{"compound": "cubic carbon", "space_group": "Fd-3m", "system": "substitutional Fe impurity (Fe(C)), charge -1, spin 1/2, about C3v symmetry, nucleus: C with 3 C at 1.49 to 1.52 Å and 1 Fe at 1.75 Å, 1.75 Å from the atom with the most spin, mean of 3 alike", "method": "PBEsol on HSE06 geometries", "isotropic ¹³C hyperfine coupling a [MHz]": -7.63, "axial ¹³C hyperfine coupling b (A∥ = a + 2b) [MHz]": 1.88, "net spin on the atom (in its Voronoi cell) [electrons]": 0.016}
{"compound": "4H-silicon carbide", "space_group": "P63mc", "system": "Mg-Mg pair (Mg(Si)–Mg(Si)), 4H polytype, charge -1, spin 3/2, on the hexagonal site of Si and the quasi-cubic site of Si, about C1 symmetry, nucleus: C with 3 Si at 1.82 to 1.84 Å and 1 Mg at 2.10 Å, 3.21 Å from the atom with the most spin", "method": "DD-PBE0 on HSE06 geometries", "isotropic ¹³C hyperfine coupling a [MHz]": 8.20, "axial ¹³C hyperfine coupling b (A∥ = a + 2b) [MHz]": 5.93, "net spin on the atom (in its Voronoi cell) [electrons]": 0.190}